DFT results

hexagonal ThAl3 (P6_3/mmc, #194)
functional: r2SCAN
mean energy of a set of vacancies: 1.38 eV

Na3Sr2SbO6 (C2/m)
functional: HSE06
calculated band gap: 4.02 eV

CaLaGa (P63/mmc)
functional: r²SCAN+rVV10
shear modulus: 30 GPa
Young's modulus: 73 GPa

orthorhombic NiPd2Te2 (Ibam, #72)
functional: r²SCAN+rVV10
net magnetic moment: 0.00 μB/atom

natalyite (NaVSi2O6)
functional: r²SCAN+U
largest atomic moment: 1.52 μB
magnetisation: 0.00 T
lead of parallel spins over the best other order: -7 meV per magnetic atom

tetragonal SrPd2Zn2(103) surface (I4/mmm, #139)
functional: r2SCAN
work function: 3.63 eV

tetragonal LaCoGe (P4/nmm, #129)
functional: r2SCAN
density: 7.07 g/cm³
energy above competing phases: 37 meV/atom
cohesive energy: 4.78 eV/atom
states at Fermi level: 0.43 per eV per atom

LuVO3 perovskite
functional: r2SCAN
shear modulus: 95 GPa
Young's modulus: 246 GPa

NaSbO2 (C2/c)
functional: r2SCAN
formation energy: -1.62 eV/atom

tetragonal Ca2Ni2H5 (P4/mmm, #123)
functional: r2SCAN
net magnetic moment: 0.00 μB/atom

tetragonal Cu2BeSiTe4 (I-42m, #121)
functional: HSE06+D3
volume: 23.9 Å³/atom

tetragonal RhPdPb4 (I422, #97)
functional: PBEsol
net magnetic moment: 0.00 μB/atom

LiBeAs (P4/nmm)
functional: r2SCAN
formation energy: -0.58 eV/atom

tetragonal Cd3BeSe4 (I-42m, #121)
functional: r2SCAN
density: 5.43 g/cm³
energy above competing phases: 24 meV/atom
cohesive energy: 2.93 eV/atom

CsCl-type ScMg
functional: r2SCAN
energy of the cheapest swap of two unlike atoms: 0.56 eV

Ag3Cu3P2S8 (P1), interstitial Co
functional: r²SCAN, against HSE06's band edges
defect's donor level, below the conduction-band bottom: 1.45 eV
defect's acceptor level, above the valence-band top: 1.94 eV
defect's deepest level, from the nearer band edge: 0.89 eV

rhombohedral Y4Rh9Si5 (R-3m, #166)
functional: r2SCAN
density: 8.06 g/cm³
energy above competing phases: 27 meV/atom
cohesive energy: 6.01 eV/atom
states at Fermi level: 0.43 per eV per atom

fcc gold
functional: r²SCAN+rVV10
density: 18.99 g/cm³
energy above competing phases: 2 meV/atom
cohesive energy: 3.81 eV/atom
states at Fermi level: 0.27 per eV per atom
measured: density 19.3 g/cm³ (native gold), cohesive energy 88 kcal/mol (sublimation enthalpy)

orthorhombic CdGaSbS (Pca2_1, #29)
functional: r²SCAN+rVV10
volume: 26.6 Å³/atom

clinopyroxene-type lithium metavanadate(110) surface
functional: r²SCAN+rVV10
remark: about 0.8 eV less on a face of like energy
semilocal electron affinity: 5.55 eV
semilocal ionisation energy: 8.97 eV

Fe10Al6B (P-31m)
functional: r2SCAN
density: 5.85 g/cm³
energy above competing phases: 120 meV/atom
cohesive energy: 4.50 eV/atom
states at Fermi level: 0.54 per eV per atom

monoclinic Zn2Al2S5 (C2, #5), neutral vacant zinc site (Vac(Zn))
functional: r2SCAN
change of the net moment by a vacancy: 2 μB

monoclinic Co4B3 (C2/c, #15)
functional: r2SCAN
bulk modulus: 261 GPa

tetragonal MnFe4B2P(102) surface (I4/mcm, #140), slab: large
functional: r2SCAN
adsorption energy of F by r2SCAN: -1.214 eV

Nd8MnGa7O24 (P-1)
functional: r²SCAN+U
remark: 4f moments left out; the magnetic order is undecided
net magnetic moment: 0.10 μB/atom

rhombohedral lead orthovanadate (R-3m, #166)
functional: r2SCAN
density: 7.49 g/cm³
energy above competing phases: 22 meV/atom
cohesive energy: 5.17 eV/atom

cubic hafnium oxysulfide (P2_13, #198)
functional: r2SCAN
volume: 15.3 Å³/atom

monoclinic BaYCl5 (C2/c, #15)
functional: r2SCAN
density: 3.71 g/cm³
energy above competing phases: 8 meV/atom
cohesive energy: 4.58 eV/atom

monoclinic ScV3O9 (C2/c, #15)
functional: r2SCAN
shear modulus: 24 GPa
Young's modulus: 58 GPa

hexagonal CaCuSb (P6_3/mmc, #194)
functional: r²SCAN+rVV10
shear modulus: 41 GPa
Young's modulus: 101 GPa

triclinic Ba24RhMo7O48 (P-1, #2)
functional: r2SCAN
remark: the magnetic order is undecided
largest atomic moment: 1.24 μB
magnetisation: 0.03 T
lead of parallel spins over the best other order: 0.0 meV per magnetic atom

orthorhombic Ag2GeS3(100) surface (Cmc2_1, #36)
functional: r²SCAN+rVV10
surface energy: 0.29 J/m2